Task: estimate the r2SCAN+rVV10 result for La2Se3 [P2_1/m].
Answer: rms vibrational amplitude of La in the a direction at 298 K 0.102 Å, b-axis RMS displacement of La at 298 K 0.086 Å, La c-axis RMS displacement at 298 K 0.089 Å, rms vibrational amplitude of Se in the a direction at 298 K 0.099 Å, b-axis RMS displacement of Se at 298 K 0.097 Å and Se c-axis RMS displacement at 298 K 0.101 Å

Task: estimate the r²SCAN result for La6Al2GeS14 [P3].
Answer: refractive index for light polarized perpendicular to the c axis 2.518 and index of refraction for c-polarized light 2.473

Task: estimate the HSE06 with spin–orbit coupling result for hole carriers in GeF2 [Pnma].
Answer: (PF/τ)_max (300 K) 11 ×10¹⁰ W/(m K² s), (PF/τ)_max (600 K) 26 ×10¹⁰ W/(m K² s) and (PF/τ)_max (900 K) 36 ×10¹⁰ W/(m K² s)

Task: estimate the HSE06 result for Ba7Hf(BO3)6 [R-3].
Answer: high-frequency dielectric constant 3.00, refr. index 1.73, birefringence 0.011, reflectance R (hν < E_g) 0.072 and α_el 46.1 Å³ per formula unit

Task: estimate the r²SCAN result for Ba2BiIrO6 [P-1] (remark: has imaginary modes; may be too low, without LO-TO splitting).
Answer: upper limit of the phonon spectrum 691 1/cm

Task: estimate the r²SCAN result for M-type LuTaO4 [C2/c] (at 300 kelvin).
Answer: a-axis lattice thermal conductivity 6.8 W m⁻¹ K⁻¹, lattice thermal conductivity along the b axis 4.3 W m⁻¹ K⁻¹ and lattice part of the thermal conductivity along c 6.6 W m⁻¹ K⁻¹

Q: What does r2SCAN+rVV10 give for Co(C2H8N2)(C2O4) [P-1]?
A: The pressure coefficient dω/dp of the highest optical phonon is 0.0 cm-1/GPa, the γ_i of the highest-frequency mode is 0.00 and the modulus of volume elasticity is 27 GPa.

Task: estimate the r2SCAN+U result for Sr6NiRu2O12 [C2/m].
Answer: rms vibrational amplitude of Sr in the a direction at 298 K 0.086 Å, b-axis RMS displacement of Sr at 298 K 0.087 Å, Sr c-axis RMS displacement at 298 K 0.071 Å, rms vibrational amplitude of Ni in the a direction at 298 K 0.059 Å, b-axis RMS displacement of Ni at 298 K 0.060 Å and Ni c-axis RMS displacement at 298 K 0.067 Å

Q: What does r2SCAN+rVV10 give for BaMgMnTe3 [Cmcm]?
A: The F_vib(50 K) is 19 meV/atom, the F_vib(100 K) is 12 meV/atom, the F_vib(200 K) is -17 meV/atom, the F_vib(298 K) is -57 meV/atom, the F_vib(600 K) is -225 meV/atom and the F_vib(1000 K) is -507 meV/atom.

Q: What does r²SCAN give for Rb2Al2Si3O10 [Fdd2] (at 300 kelvin)?
A: The ω at 50% κ_ph accumulation is 221 1/cm and the ω at 90% κ_ph accumulation is 565 1/cm.

Task: estimate the r²SCAN result for NaZn2(HPO4)(PO4) [P-1] (remark: without LO-TO splitting).
Answer: highest optical phonon frequency at Γ 3147 1/cm

Q: What does r²SCAN give for La2TeF4 [R-3m]?
A: The gravimetric heat capacity at constant volume (298 K) is 0.332 J g⁻¹ K⁻¹.